DFT results

Calculations on Si on Ga's site next to interstitial F in InGaZnO4 [P2/m] (Ga and Zn ordered in rows, charge +1, spin 1/2, about C1 symmetry, nucleus: O with 1 Ga at 1.82 Å and 1 Zn at 2.00 Å, with the most spin) with r²SCAN on HSE06 geometries (remark: a lower, rearranged state exists) yield an eQV_zz/h at the ¹⁷O nucleus of -8.47 MHz and a site spin magnetisation (Voronoi-cell integration) of 0.570 electrons.
Calculations on Si on Hf's site next to interstitial O in monoclinic HfO2 [P21/c] (charge +1, spin 1/2, about C1 symmetry, nucleus: O with 4 Hf at 2.12 to 2.24 Å, 3.58 Å from the atom with the most spin) with r²SCAN on HSE06 geometries yield an eQV_zz/h at the ¹⁷O nucleus of -0.77 MHz and a site spin magnetisation (Voronoi-cell integration) of 0.022 electrons.
Calculations on a missing silicon atom (VSi) in zircon-type ZrSiO4 (charge -1, spin 1/2, about C1 symmetry, nucleus: O with 1 Si at 1.63 Å and 2 Zr at 2.17 to 2.23 Å, 2.67 Å from the atom with the most spin) with r²SCAN on HSE06 geometries (remark: the state is in doubt) yield an eQV_zz/h at the ¹⁷O nucleus of -2.38 MHz and a site spin magnetisation (Voronoi-cell integration) of 0.020 electrons.
Calculations on an oxygen self-interstitial (O(i)) in alpha-Al2O3 [R-3c] (charge +1, spin 1/2, about C1 symmetry, nucleus: O with 4 Al at 1.85 to 2.06 Å, 2.2 Å from the atom with the most spin) with r²SCAN on HSE06 geometries yield an eQV_zz/h at the ¹⁷O nucleus of 0.97 MHz and a site spin magnetisation (Voronoi-cell integration) of 0.155 electrons.